Simulation summary

Calculations on In₄Se₃S (P3m1, trigonal) (P3m1 order with 0% unlike pairs) with optB88-vdW (remark: doubtful: it includes the strain energy of another functional's geometry) yield a heat of formation of -0.53 eV/atom.